Computed values

Formula; Symmetry; System; Functional; Remark; Result
monoclinic HfO₂; P2₁/c, #14; sulfur-strontium pair (S(O)–Sr(Hf)), charge +1, spin 1/2, on the O site with 3 Hf at a mean 2.08 Å, about C1 symmetry, nucleus: O with 4 Hf at 2.12 to 2.28 Å, 2.8 Å from the atom with the most spin; r²SCAN on HSE06 geometries; this charge is never the stable one; "¹⁷O quadrupole coupling constant -1.01 MHz; integrated spin magnetization in the atom's Voronoi volume 0.015 electrons"
the reaction CH3CHC* → CH2CHC* + H* on Al/Cu-terminated θ-CuAl2(101); -; -; r²SCAN+rVV10//rev-vdW-DF2; not checked against measurements; reaction energy at infinite separation of the adsorbed species 0.06 eV
the reaction COOH* → CO* + OH* on Ir(100); -; -; harmonic transition-state theory on optB88-vdW//rev-vdW-DF2; the same calculation in rev-vdW-DF2 missed its lab check on barriers; "base-10 logarithm of the forward reaction rate constant in s⁻¹ at 200 °C 8.6; base-10 logarithm of the forward reaction rate constant in s⁻¹ at 300 °C 9.5; base-10 logarithm of the forward reaction rate constant in s⁻¹ at 400 °C 10.1; log10 of the reverse rate coefficient in s⁻¹ per surface site at 300 °C, for unit coverages of the reacting species 2.1"
SiO₂(101) (α-cristobalite, 4.9 single silanols/nm²); -; "band of the Si-O stretch of OH bonded to Si (mixed with the bend of OH bonded to Si; motion of the slab's own bonds; one mode per cell) at the reacting site before the step O-Hf(OMe)3* → O-HfH(OMe)2* + H2C=O (earlier: Hf(OMe)4 monomer binds at O-H and loses OMe as MeOH), simulation cell of 1.6 nm²"; rev-vdW-DF2; such values missed their lab check in r2SCAN+rVV10; harmonic vibrational frequency 975 cm⁻¹
breaking of the Si-Si bond in SiF₃-SiH₂PH₂ by OH⁻ in water (P-doped silicon modelled as a cluster); -; plus 3 explicit H2O, etchant conc. 1 M, proceeding associatively; ωB97M-V/SMD//B3LYP-D4; this method missed its lab check; "Eel(INT1, adduct) − Eel(separated reactants) -146.5 kJ/mol; TS2 electronic energy referenced to the free reactants (Si-Si bond-breaking step) -70.2 kJ/mol; ΔE_elec of INT2 (bond broken, new group on the center) vs. separated reactants -79.9 kJ/mol; E_rel of TS3 (2 H transfers, electronic energy, zero at isolated reactants) -74.8 kJ/mol; ΔE_elec of the product complex vs. separated reactants -252.0 kJ/mol"
amorphous tin zinc oxide (Sn:Zn = 1:2 in atomic ratio) with interstitial hydrogen; -; realization no. 6 of the 154-atom cell; hybrid DFT (HSE06); "a learned potential made the glass; the activation energy is too high, to judge by measurements on In-Ga-Zn oxides"; minimax barrier for long-range diffusion starting at the lowest-energy site, charge state +1 1.32 eV
the reaction CH3* → CH2* + H* on Rh(211) precovered with 7.5 CH3 per nm²; -; 1.07 nm² cell; RPBE//rev-vdW-DF2; "an adsorbed state may be short-lived; the layer rearranges into a higher form than its reference, and a lower one may exist"; reverse Ea relative to isolated adsorbed products 0.62 eV
anatase TiO₂; -; titanium-site manganese, charge -1, spin 2, about D2d symmetry, nucleus: O with 1 Mn at 1.90 Å and 2 Ti at 1.95 Å, 1.9 Å from the atom with the most spin, mean of 2 alike; PBEsol on HSE06 geometries; -; "isotropic ¹⁷O hyperfine constant A_iso -1.09 MHz; ¹⁷O dipolar hyperfine coupling T (A∥ = a_iso + 2T) 1.97 MHz; ¹⁷O quadrupole coupling constant 2.11 MHz; integrated spin magnetization in the atom's Voronoi volume 0.019 electrons"